First-principles data

At the r²SCAN with spin–orbit coupling level, holes in SrLa5F17 (P1) shows a highest power factor over relaxation time (300 K) of 7.5 ×10¹⁰ W/(m K² s), a highest power factor over relaxation time (600 K) of 10 ×10¹⁰ W/(m K² s) and a highest power factor over relaxation time (900 K) of 9.8 ×10¹⁰ W/(m K² s).
According to r²SCAN with spin–orbit coupling, electrons in CdInPSe (R3m) has a highest power factor over relaxation time (300 K) of 1.1 ×10¹⁰ W/(m K² s), a highest power factor over relaxation time (600 K) of 3.0 ×10¹⁰ W/(m K² s) and a highest power factor over relaxation time (900 K) of 5.5 ×10¹⁰ W/(m K² s).
According to HSE06 with spin–orbit coupling, conduction electrons in chalcopyrite MgP<sub>2</sub>Si has a highest power factor over relaxation time (300 K) of 5.6 ×10¹⁰ W/(m K² s), a highest power factor over relaxation time (600 K) of 20 ×10¹⁰ W/(m K² s) and a highest power factor over relaxation time (900 K) of 38 ×10¹⁰ W/(m K² s).
At the HSE06 with spin–orbit coupling level, holes in indium tin telluride (In<sub>2</sub>SnTe) (I-42d) shows a highest power factor over relaxation time (300 K) of 5.0 ×10¹⁰ W/(m K² s), a highest power factor over relaxation time (600 K) of 18 ×10¹⁰ W/(m K² s) and a highest power factor over relaxation time (900 K) of 32 ×10¹⁰ W/(m K² s).
At the HSE06 with spin–orbit coupling level, holes in ZnSO<sub>4</sub>·H<sub>2</sub>O (C2/c) shows a highest power factor over relaxation time (300 K) of 9.2 ×10¹⁰ W/(m K² s), a highest power factor over relaxation time (600 K) of 19 ×10¹⁰ W/(m K² s) and a highest power factor over relaxation time (900 K) of 23 ×10¹⁰ W/(m K² s).
At the HSE06 with spin–orbit coupling level, holes in In<sub>2</sub>STe<sub>2</sub> (I4<sub>1</sub>md) shows a highest power factor over relaxation time (with a coefficient of at least 100 microvolt per K, 300 K) of 18 ×10¹⁰ W/(m K² s).
At the r²SCAN with spin–orbit coupling level, conduction electrons in rubidium scandium sulfide (RbScS<sub>2</sub>) (R-3m) shows a highest power factor over relaxation time (300 K) of 14 ×10¹⁰ W/(m K² s), a highest power factor over relaxation time (600 K) of 38 ×10¹⁰ W/(m K² s) and a highest power factor over relaxation time (900 K) of 64 ×10¹⁰ W/(m K² s).
At the HSE06 with spin–orbit coupling level, conduction electrons in cubic I<sub>6</sub>Rb<sub>2</sub>Sn shows a highest power factor over relaxation time (300 K) of 2.0 ×10¹⁰ W/(m K² s), a highest power factor over relaxation time (600 K) of 5.5 ×10¹⁰ W/(m K² s) and a highest power factor over relaxation time (900 K) of 9.8 ×10¹⁰ W/(m K² s).